First-principles data

formula  symmetry  case  functional  remark  result
benitoite-type KMgP3O9  -  substitutional carbon on the oxygen site, crystallographic site 12l, atomic coordinates 0.07, 0.41, 0.12  r²SCAN with HSE06 band edges  -  (0/−1) CTL above the VBM 3.17 eV; (0/−1) CTL below the CBM 3.85 eV; (−1/−2) CTL above the VBM 4.03 eV; (−1/−2) CTL below the CBM 2.98 eV
Zr2Ni2GaBi  #122  (001) facet, terminated by 2 Ni over Zr, from the bulk band edges  r2SCAN  -  electron affinity χ 3.83 eV
Co2As  #38  (011) facet, terminated by Co over As, Co and Co  r2SCAN  -  work function φ 4.50 eV
Y3Au3Sb4  #220  antimony self-interstitial, at the chemical potential limit most favorable to the defect  r²SCAN with HSE06 band edges  further charges may be stable  defect formation energy ΔHD,q (q = +1, EF = EV) 2.22 eV; defect formation energy ΔHD,q (q = 0, EF = EV) 3.19 eV
MnSe2O5  #15  (11-1) facet, terminated by O over Se, from the bulk band edges  r²SCAN+U  -  electron affinity χ 2.73 eV
CsBiNb2O7  Pmc21  (210) surface, ending in O over O, O, Nb and CsBiO, from the bulk band edges  r2SCAN  -  ionization potential (IP) 7.16 eV
BS2  #14  substitutional nitrogen on the sulfur site, Wyckoff position 4e at (0.24, 0.03, 0.27)  r²SCAN+rVV10 with HSE06 band edges  -  0–0 transition energy for electron capture starting from charge state 0 2.04 eV; relaxation energy for electron capture in charge state 0 0.14 eV; mean energy of the phonons coupled to electron capture by a center of charge 0 66 meV; classical energy barrier to non-radiative electron capture by the defect in charge state 0 6.43 eV; peak emission energy Eem for electron capture at charge 0 (if radiative) 1.90 eV; emission FWHM at room temperature for electron capture in charge state 0 0.25 eV
NbVO5  #62  (011) facet, terminated by O over half a plane of O and V  r2SCAN  -  surface energy γ 0.59 J/m2
BaSe2  #15  substitutional phosphorus on the selenium site  DD-RSH-CAM  -  (+1/0) CTL above the VBM 0.36 eV; (+1/0) CTL below the CBM 1.64 eV; (0/−1) CTL above the VBM 1.56 eV; (0/−1) CTL below the CBM 0.44 eV
beta-Ga2O3  -  gallium–oxygen divacancy  r2SCAN  v_Ga–v_O can rearrange into a lower defect; v_Ga can rearrange into a lower defect  complex binding energy (isolated defects minus complex) for V_{Ga} (q = -3) + V_{O} (q = +2) → (V_{Ga}–V_{O}) (q = -1) 3.56 eV
VxTi1−xO2 (x = 0.25)  #51  substitutionally disordered alloy  r²SCAN+U  -  V/N 10.3 Å^3/atom
rutile TiO2  P42/mnm  vacancy of O next to a vacancy of O  HSE06  sensitive to the host's soft mode  metastable (+3/+2) CTL above the VBM 3.16 eV; metastable (+3/+2) CTL below the CBM 0.22 eV; metastable (+2/+1) CTL above the VBM 3.19 eV; metastable (+2/+1) CTL below the CBM 0.19 eV; metastable (+1/0) CTL above the VBM 3.05 eV; metastable (+1/0) CTL below the CBM 0.34 eV
GaVO4  #63  substitutional magnesium on the gallium site  r²SCAN with HSE06 band edges  further charges may be stable  number of singly occupied orbitals in the 0 charge state 1; number of singly occupied orbitals in the -1 charge state 0.00
GeSiO4  #152  germanium antisite on the silicon site, at the chemical potential limit most favorable to the defect  r²SCAN with HSE06 band edges  further charges may be stable  defect formation energy E^f for a mid-gap Fermi level 0.31 eV
PbxSc1−xSe (x = 0.5)  #225  substitutionally disordered alloy  r²SCAN+rVV10  The cell didn't keep the structure that is given, since its atoms moved up to 2.3 Å from their sites and it was strained by 11%, so its values are those of a distorted form  mixing enthalpy 27.9 meV/atom; enthalpic interaction parameter 0.223 eV per shared site; mass density 6.39 g/cc; deviation from Vegard's law, (V − V_Vegard)/V_Vegard 12.5 %
ScInS3  Cmc21  V on Sc's site  r²SCAN+rVV10 with HSE06 band edges  -  number of singly occupied orbitals in the +1 charge state 1; number of singly occupied orbitals in the 0 charge state 2; number of singly occupied orbitals in the -1 charge state 3